Computed values

[PBEsol] Mg2PbO4 [Fd-3m]: electron band mass = 0.12 mₑ